## Ca2YZn3 (space group No. 123)
r2SCAN+SOC results
remark: doubtful: it includes the strain energy of another functional's geometry
formation energy: -0.29 eV/atom

## MgLa2Al (space group No. 225)
SevenNet-l3i5 (machine-learned potential) results
formation energy: -0.26 eV/atom

## MgCdTi2N4 (space group No. 7)
HSE results
formation energy: -1.11 eV/atom

## Ta5Nb3Co8 (space group No. 8)
vdW-DF2 results
remark: doubtful: it includes the strain energy of another functional's geometry
formation energy: -0.18 eV/atom

## Mn5Fe3Co4Sn2Si2 (space group No. 121)
PET-OMat-S (machine-learned potential) results
formation energy: -0.11 eV/atom

## V2HfMoO8 (space group No. 35)
r²SCAN results
remark: doubtful: it includes the strain energy of another functional's geometry
formation energy: -2.78 eV/atom

## Mo2Sn2SeS7 (space group Pm)
PET-OMAD-S (machine-learned potential) results
remark: doubtful: it includes the strain energy of another functional's geometry
formation energy: -0.37 eV/atom

## Ti2MnS6 (space group No. 12)
rVV10 results
formation energy: -1.18 eV/atom

## PbSnS2 (space group No. 14), sheet, number of layers: 1
rVV10 results
formation energy: -0.49 eV/atom

## NbPd8 (space group No. 139)
SevenNet-l3i5 (machine-learned potential) results
formation energy: -0.30 eV/atom

## MgPt4Pd4 (space group No. 139)
HSE results
formation energy: -0.33 eV/atom

## BaIrSnGe (space group No. 129)
HSE results
remark: doubtful: it includes the strain energy of another functional's geometry
formation energy: -0.60 eV/atom

## YAgIn5 (space group No. 123)
GGA-PBEsol results
formation energy: -0.26 eV/atom

## Cu2Ga4P2SeS3 (space group C2)
HSE results
formation energy: -0.63 eV/atom

## Ca2AgN (space group Cmcm)
vdW-DF-C09 results
formation energy: -0.89 eV/atom

## GaAl4N5 (space group No. 82)
PET-MAD-S 1.6+D3(BJ) (machine-learned potential) results
formation energy: -1.49 eV/atom

## Ga8Sb7P (space group P3m1)
vdW-DF2 results
formation energy: -0.16 eV/atom

## Pt3Bi4Te2 (space group P31m)
GGA-PBEsol results
formation energy: -0.29 eV/atom

## Al2BAs3 (space group Imm2)
r²SCAN results
formation energy: -0.32 eV/atom

## Nb2TiVO8 (space group No. 44)
r²SCAN results
formation energy: -2.94 eV/atom

## Si2CSn (space group P2/m)
r²SCAN results
formation energy: 0.44 eV/atom

## BaMgAgGe2 (space group No. 119)
HSE results
remark: doubtful: it includes the strain energy of another functional's geometry
formation energy: -0.45 eV/atom

## Ti3V (space group No. 63)
r²SCAN results
formation energy: 0.07 eV/atom

## AgSn4Sb5 (space group No. 139)
LDA results
remark: doubtful: it includes the strain energy of another functional's geometry
formation energy: 0.07 eV/atom

## TaNbN2 (space group No. 164)
SevenNet-l3i5 (machine-learned potential) results
formation energy: -0.96 eV/atom

## Pb8Se3TeS4 (space group No. 6)
vdW-DF3-opt1 results
remark: doubtful: it includes the strain energy of another functional's geometry
formation energy: -0.57 eV/atom

## Ca3Bi3As2PSeS2 (space group No. 1)
r²SCAN results
formation energy: -1.05 eV/atom

## CaRuCoAs2 (space group No. 119)
GGA-PBEsol results
formation energy: -0.62 eV/atom

## LuSc3Ge4 (space group No. 8)
GGA-PBEsol results
formation energy: -0.89 eV/atom

## CdZn3Se2Te2 (space group No. 156)
LDA results
remark: doubtful: it includes the strain energy of another functional's geometry
formation energy: -0.45 eV/atom

## Ga5BAs6 (space group No. 6)
GGA-PBEsol results
formation energy: -0.18 eV/atom

## SnGe3C (space group No. 8)
PET-OMAD-S (machine-learned potential) results
formation energy: 0.45 eV/atom